B for Si in plane 3 (site 1, with 4 Si as neighbours) at a contact of amorphous Ti0.50Si0.50 on Si, sample 26 | a tunnelling model on r2SCAN (our DFT code, unrelaxed) | log10 of the specific contact resistance in Ω cm² -9.00
sample 16 of Si0.5Ge0.5 contacted by amorphous Ti0.50(Si,Ge)0.50 with the Si atom at site 1 of plane 3 (adjacent to 2 Ge and 2 Si) replaced by Sb | a tunnelling model on r2SCAN (VASP, relaxed) | log10 of the specific contact resistance in Ω cm² -9.19
sample 4 of Si0.5Ge0.5 contacted by amorphous Ti0.33(Si,Ge)0.67 with the Si atom at site 1 of plane 5 (adjacent to 1 Ge and 3 Si) replaced by B | a tunnelling model on r2SCAN (VASP, relaxed) | log10 of the specific contact resistance in Ω cm² -9.43
indium dopant replacing silicon at site 4 of atomic plane 2 (coordinated by 4 Si) at the interface between silicon and amorphous Ti0.33Si0.67, sample 3 | a tunnelling model on r2SCAN (VASP, relaxed) | log10 of the specific contact resistance in Ω cm² -9.27
S_Si at the a-Ti0.50Si0.50/Si contact (sample 13, plane 1, site 2, neighbours: 2 Ti, 3 Si) | a tunnelling model on HSE06 with spin–orbit coupling | log10 of the specific contact resistance in Ω cm² -9.28
Se for Si in plane 2 (site 4, with 1 Ni, 2 Ge and 2 Si as neighbours) at a contact of amorphous Ni0.50(Si,Ge)0.50 on Si0.5Ge0.5, sample 4 | a tunnelling model on r2SCAN (VASP, relaxed) | log10 of the specific contact resistance in Ω cm² -9.27
a-Ti0.50Si0.50/Si contact sample #11 with Si-site As in the film (site #1, neighbors 6 × Ti, 2 × Si) | a tunnelling model on r2SCAN (VASP, unrelaxed) | log10 of the specific contact resistance in Ω cm² -9.23
Sn dopant occupying void site 2, surrounded by 2 Ti and 6 Si atoms, in the film of amorphous-Ti0.33Si0.67-on-Si contact sample 3 | a tunnelling model on HSE06 with spin–orbit coupling (our DFT code) | log10 of the specific contact resistance in Ω cm² -9.01
S for Ge in plane 3 (site 3, with 1 Ti, 1 Ge and 2 Si as neighbours) at a contact of amorphous Ti0.62(Si,Ge)0.38 on Si0.5Ge0.5, sample 3 | a tunnelling model on HSE06 with spin–orbit coupling | log10 of the specific contact resistance in Ω cm² -9.27
gallium dopant replacing silicon at site 1 of atomic plane 3 (coordinated by 4 Si) at the interface between silicon and amorphous Ti0.50Si0.50, sample 11 | a tunnelling model on r2SCAN (VASP, relaxed) | log10 of the specific contact resistance in Ω cm² -9.09
phosphorus dopant replacing silicon at site 1 of atomic plane 3 (coordinated by 4 Si) at the interface between silicon and amorphous Ti0.33Si0.67, sample 4 | a tunnelling model on r2SCAN (VASP, relaxed) | log10 of the specific contact resistance in Ω cm² -9.51
sample 3 of Si0.5Ge0.5 contacted by amorphous Ti0.33(Si,Ge)0.67 with the Si atom at site 1 of plane 4 (adjacent to 2 Ge and 2 Si) replaced by Ga | a tunnelling model on r2SCAN (VASP, unrelaxed) | log10 of the specific contact resistance in Ω cm² -9.42
Sn for Ge in plane 3 (site 4, with 4 Si as neighbours) at a contact of amorphous Ni0.50(Si,Ge)0.50 on Si0.5Ge0.5, sample 2 | a tunnelling model on r2SCAN (VASP, relaxed) | log10 of the specific contact resistance in Ω cm² -8.91
As impurity occupying Si site 1 in layer 5 of an amorphous Ti0.50(Si,Ge)0.50 contact to Si0.5Ge0.5 (1 Ge and 3 Si neighbors, wide sample 2) | a tunnelling model on HSE06 with spin–orbit coupling | log10 of the specific contact resistance in Ω cm² -9.16
Al_Ge at the a-Ni0.50Ge0.50/Ge contact (sample 3, plane 1, site 4, neighbours: 2 Ni, 2 Ge) | a tunnelling model on HSE06 with spin–orbit coupling | log10 of the specific contact resistance in Ω cm² -9.20
sample 12 of Si0.5Ge0.5 contacted by amorphous Ti0.50(Si,Ge)0.50 with the Si atom at site 2 of plane 3 (adjacent to 2 Ge and 2 Si) replaced by P | a tunnelling model on r2SCAN (VASP, relaxed) | log10 of the specific contact resistance in Ω cm² -9.44
antimony dopant replacing silicon at site 1 of atomic plane 4 (coordinated by 4 Si) at the interface between silicon and amorphous Ti0.50Si0.50, sample 14 | a tunnelling model on r2SCAN (VASP, relaxed, spin orbit: False) | log10 of the specific contact resistance in Ω cm² -9.50
boron dopant replacing silicon at site 1 of atomic plane 4 (coordinated by 4 Si) at the interface between silicon and amorphous Co0.50Si0.50, sample 3 | a tunnelling model on r2SCAN (our DFT code, on VASP's structure, k points: 6) | log10 of the specific contact resistance in Ω cm² -9.46
Al_Si at the a-Ti0.62Si0.38/Si contact (sample 2, plane 1, site 2, neighbours: 3 Ti, 4 Si) | a tunnelling model on HSE06 with spin–orbit coupling | log10 of the specific contact resistance in Ω cm² -8.76
In impurity occupying Si site 1 in layer 3 of an amorphous Ti0.50(Si,Ge)0.50 contact to Si0.5Ge0.5 (2 Ge and 2 Si neighbors, wide sample 1) | a tunnelling model on HSE06 with spin–orbit coupling | log10 of the specific contact resistance in Ω cm² -9.20
Se_Si at the a-Ti0.50Si0.50/Si contact (sample 23, plane 2, site 4, neighbours: 2 Ti, 3 Si) | a tunnelling model on HSE06 with spin–orbit coupling | log10 of the specific contact resistance in Ω cm² -9.23
phosphorus dopant replacing silicon at site 1 of atomic plane 3 (coordinated by 4 Si) at the interface between silicon and amorphous Co0.50Si0.50, sample 3 | a tunnelling model on HSE06 (our DFT code, unrelaxed) | log10 of the specific contact resistance in Ω cm² -9.47
gallium dopant replacing silicon at site 3 of atomic plane 3 (coordinated by 4 Si) at the interface between silicon and amorphous Co0.50Si0.50, sample 2 | a tunnelling model on r2SCAN (VASP, relaxed) | log10 of the specific contact resistance in Ω cm² -9.37
antimony dopant replacing silicon at site 1 of atomic plane 3 (coordinated by 4 Si) at the interface between silicon and amorphous Ni0.50Si0.50, sample 3 | a tunnelling model on r2SCAN (VASP, relaxed, force limit: 0.02, k points: 4, spin orbit: False) | log10 of the specific contact resistance in Ω cm² -9.42
Al substituting for Ge in the amorphous layer at the Ti0.50(Si,Ge)0.50/Si0.5Ge0.5 interface (site 3, coordinated by 4 Ti, 2 Ge and 1 Si, sample 4) | a tunnelling model on r2SCAN (our DFT code, unrelaxed, k points: 4) | log10 of the specific contact resistance in Ω cm² -9.10
tin dopant replacing silicon at site 1 of atomic plane 4 (coordinated by 4 Si) at the interface between silicon and amorphous Zr0.50Si0.50, sample 2 | a tunnelling model on r2SCAN (VASP, relaxed, force limit: 0.01, spin orbit: False) | log10 of the specific contact resistance in Ω cm² -9.16
a-Ni0.50Si0.50/Si contact sample #3 with Si-site P in the film (site #10, neighbors 7 × Ni, 2 × Si) | a tunnelling model on HSE06 with spin–orbit coupling | log10 of the specific contact resistance in Ω cm² -8.47